PET-MAD-S 1.6+D3(BJ) (machine-learned potential) run on MgSn2Br6 (space group P-31m) finished: formation energy = -1.24 eV/atom
r2SCAN run on LiZn3 (space group P63/mmc) finished: formation energy = -0.17 eV/atom
PET-OMAD-S (machine-learned potential) run on SrCaOsH6 (space group F-43m) finished: formation energy = -0.63 eV/atom
PBEsol run on In2Sb2Te5Se, two-dimensional crystal finished: formation energy = -0.16 eV/atom
PBE run on InAl2Sb3 (space group P3m1) finished: formation energy = -0.14 eV/atom
LDA run on Cd2Zn2SnGeO8 (space group Pmm2) finished: formation energy = -1.71 eV/atom
r2SCAN+rVV10 run on TaNb3As2Sb2 (space group Pmm2) (remark: doubtful: it includes the strain energy of another functional's geometry) finished: formation energy = -0.43 eV/atom
rev-vdW-DF2 run on ZrSnS2Se2 (space group Pm) finished: formation energy = -0.92 eV/atom
LDA run on HfSnS2Se2 (space group Pm), sheet, 1 layer finished: formation energy = -0.91 eV/atom
LDA run on SnBiSbTe4 (space group C2/m) (remark: doubtful: it includes the strain energy of another functional's geometry) finished: formation energy = -0.18 eV/atom
MACE-MPA-0 (machine-learned potential) run on WMoTe4 (space group Cm) (remark: doubtful: it includes the strain energy of another functional's geometry) finished: formation energy = -0.17 eV/atom
SCAN run on InGaSc2O6 (space group Cm) (remark: doubtful: it includes the strain energy of another functional's geometry) finished: formation energy = -2.83 eV/atom
BLYP run on Ba3CdGe4Si (space group Cm) (remark: doubtful: it includes the strain energy of another functional's geometry) finished: formation energy = -0.34 eV/atom
rev-vdW-DF2 run on GeSb2STe3 (space group R3m) finished: formation energy = -0.15 eV/atom
SCAN run on HfGeO4 (hafnium germanate) (space group P21/m) (remark: doubtful: it includes the strain energy of another functional's geometry) finished: formation energy = -2.76 eV/atom
MACE-MPA-0 (machine-learned potential) run on Ag3O4 (silver(II,III) oxide) (space group P21/c) finished: formation energy = -0.16 eV/atom
r2SCAN+rVV10 run on MgZnO2 (space group R3m) finished: formation energy = -2.26 eV/atom
revPBE run on BN (boron nitride) (space group P-6m2), two-dimensional crystal, 1-layer (remark: doubtful: it includes the strain energy of another functional's geometry) finished: formation energy = -1.19 eV/atom
PET-MAD-S 1.6+D3(BJ) (machine-learned potential) run on K2AlF5 (potassium pentafluoroaluminate) (space group P4/mmm) finished: formation energy = -3.57 eV/atom
r2SCAN+rVV10 run on SnPtS2Se2 (space group Pm), two-dimensional crystal, 1-layer finished: formation energy = -0.42 eV/atom
MACE-MPA-0 (machine-learned potential) run on PdPt3Al3Ge (space group P1) finished: formation energy = -0.85 eV/atom
PET-MAD-S 1.6 (machine-learned potential) run on In2TeS (space group Pmn21) finished: formation energy = -0.53 eV/atom
r2SCAN+rVV10 run on Sn2BiSb3Te8 (space group Pm), sheet, 1 layer (remark: doubtful: it includes the strain energy of another functional's geometry) finished: formation energy = -0.16 eV/atom
LDA run on Mg4SnGeSi2O12 (space group P1) (remark: doubtful: it includes the strain energy of another functional's geometry) finished: formation energy = -2.69 eV/atom